Simulation summary

When (1-ethyl-1,4-cyclohexadiene)(ethylbenzene)ruthenium adsorbed on a full inhibitor layer of butylphosphonic acid (bound by BuPO3H2 → PC4H10O3* + ½ H2; 5.6 per nm²), less one molecule per cell, on clean (100) surface of TiN (A = 1.78 nm² per cell) is calculated with r2SCAN+rVV10 (remark: its electronic state is in doubt), the shortest distance from the molecule's H to an inhibitor's H is 2.17 Å, the height of the precursor's Ru above the undisturbed layer's top heavy atom is 2.9 Å and the net Bader charge of the adsorbed molecule is 0.01 e.
We ran r2SCAN+rVV10 on bis(cyclopentadienyl)dihydridomolybdenum adsorbed on a full inhibitor layer of acetylacetone (enol) (bound by Hacac + OH* → C5H7O2* + H2O; 3.6 per nm²) on OH-terminated amorphous Al2O3 (7.2 OH nm⁻²) (A = 1.11 nm² per cell) (remark: one patch of a glass that a learned potential made; the slab has a lower form) and found that its shortest distance from the molecule's H to an inhibitor's H is 2.19 Å, its height of the precursor's Mo above the undisturbed layer's top heavy atom is 2.4 Å and its net Bader charge of the adsorbed molecule is 0.00 e.
We ran r2SCAN+rVV10 on bis(ethylcyclopentadienyl)ruthenium adsorbed on a full inhibitor layer of C6H6 (bound by C6H6 → C6H6*; 2.5 per nm²) on clean Ru(0001) surface (A = 1.57 nm² per cell) and found that its shortest distance from the molecule's H to an inhibitor's H is 2.15 Å, its height of the precursor's Ru above the undisturbed layer's top heavy atom is 3.9 Å and its net Bader charge of the adsorbed molecule is -0.01 e.
We ran r2SCAN+rVV10 on tetrakis(ethylmethylamido)hafnium adsorbed on a full inhibitor layer of pyridine (bound by pyridine → C5H4N* + ½ H2; 4.7 per nm²), less one molecule per cell, on clean W(110) surface (A = 1.48 nm² per cell) and found that its shortest distance from the molecule's H to an inhibitor's H is 2.23 Å, its height of the precursor's Hf above the undisturbed layer's top heavy atom is 3.3 Å and its net Bader charge of the adsorbed molecule is -0.01 e.
When tetrakis(dimethylamido)hafnium adsorbed on a full inhibitor layer of butyl(dimethylamino)dimethylsilane (bound by SiMe2(nBu)(NMe2) → SiC8H20N* + ½ H2; 1.3 per nm²) on clean Cu(111) surface (A = 1.48 nm² per cell) is calculated with r2SCAN+rVV10, the shortest distance from the molecule's H to an inhibitor's H is 2.15 Å, the height of the precursor's Hf above the undisturbed layer's top heavy atom is 1.7 Å and the net Bader charge of the adsorbed molecule is -0.01 e.
When (cyclopentadienyl)tris(dimethylamido)hafnium adsorbed on a full inhibitor layer of butyl(dimethylamino)dimethylsilane (bound by SiMe2(nBu)(NMe2) + H* → SiC6H15* + C2H7N; 2.5 per nm²) on OH-terminated amorphous HfO2 (6.7 OH nm⁻²) (A = 1.19 nm² per cell) is calculated with r2SCAN+rVV10 (remark: one patch of a glass that a learned potential made), the shortest distance from the molecule's H to an inhibitor's H is 2.20 Å, the height of the precursor's Hf above the undisturbed layer's top heavy atom is 1.1 Å and the net Bader charge of the adsorbed molecule is 0.01 e.
When bis(ethylbenzene)molybdenum adsorbed on a full inhibitor layer of bis(dimethylamino)dimethylsilane (bound by SiMe2(NMe2)2 + H* → SiC4H12N* + C2H7N; 2.1 per nm²), less one molecule per cell, on OH-terminated amorphous SiO2 (4.1 OH nm⁻²) (A = 1.45 nm² per cell) is calculated with r2SCAN+rVV10 (remark: one patch of a glass that a learned potential made; the reference layer relaxed to a lower form; the slab has a lower form), the shortest distance from the molecule's H to an inhibitor's H is 2.04 Å, the height of the precursor's Mo above the undisturbed layer's top heavy atom is 0.4 Å and the net Bader charge of the adsorbed molecule is 0.02 e.
When bis(ethylcyclopentadienyl)ruthenium adsorbed on a full inhibitor layer of (dimethylamino)trimethylsilane (bound by SiMe3(NMe2) → SiC5H14N* + ½ H2; 2.0 per nm²) on clean Mo(110) surface (A = 1.54 nm² per cell) is calculated with r2SCAN+rVV10 (remark: the adsorbed precursor has a lower state, perhaps behind a barrier), the shortest distance from the molecule's H to an inhibitor's H is 2.19 Å, the height of the precursor's Ru above the undisturbed layer's top heavy atom is 2.4 Å and the net Bader charge of the adsorbed molecule is -0.01 e.
When bis(ethylcyclopentadienyl)ruthenium adsorbed on a full inhibitor layer of acetic acid (bound by AcOH → C2H3O2* + ½ H2; 6.8 per nm²) on clean Co(0001) surface (A = 1.47 nm² per cell) is calculated with r2SCAN+rVV10, the shortest distance from the molecule's H to an inhibitor's H is 2.28 Å, the height of the precursor's Ru above the undisturbed layer's top heavy atom is 4.6 Å and the net Bader charge of the adsorbed molecule is 0.00 e.
We ran r2SCAN+rVV10 on (1-ethyl-1,4-cyclohexadiene)(ethylbenzene)ruthenium adsorbed on a full inhibitor layer of acetic acid (bound by AcOH + NH2* → C2H3O2* + NH3; 4.3 per nm²) on a-Si3N4 with an areal density of 4.3 per nm² for NH2 and 4.3 per nm² for NH (A = 1.16 nm² per cell) (remark: crowded by its periodic images; one patch of a glass that a learned potential made; the slab has a lower form) and found that its shortest distance from the molecule's H to an inhibitor's H is 2.13 Å, its height of the precursor's Ru above the undisturbed layer's top heavy atom is 1.7 Å and its net Bader charge of the adsorbed molecule is 0.02 e.